crystal, symmetry, method, remark, result
In0.625Al0.1875Ga0.1875As/AlAs1−xSbx (x = 0.4375) (substrate: InP(001)), -, HSE06 with spin–orbit coupling, -, electron barrier from the first layer into the second 0.704 eV; hole barrier from the first layer into the second -0.00749 eV; calculated first layer's gap 0.856 eV; calculated second layer's gap 1.55 eV
"NaCl(110) [Fm-3m] on a SiGe(110) [F-43m] substrate, fit 2", -, r2SCAN+rVV10, -, work of separation 0.412 J/m²; shortest distance across 2.25 Å; interface dipole -1.40 eV
monolayer Sb2Te3 on TaS2, -, r2SCAN+rVV10 with HSE06 band edges, "this method failed a lab check: a barrier's change between two contacts, against spectra", electron barrier 0.582 eV; hole barrier 0.152 eV
ZrBeSi, #194, r²SCAN, -, bulk modulus 145 GPa
Ta4NiAs, I422, r²SCAN, -, volume 16.0 Å³/atom
CuSn2As3, #9, r2SCAN+rVV10, -, shear modulus 33 GPa; Young's modulus 84 GPa
"Al(111) [Fm-3m] on a Cs2ZrCl6(110) [Fm-3m] substrate, fit 2", -, r2SCAN+rVV10, -, shortest distance across 2.95 Å; interface dipole 0.241 eV
a-HfSiO4 covered by Ta, -, r²SCAN, a learned potential made the glass, work function of the parted electrode 3.67 eV; unrelaxed work of separation 2.67 J/m²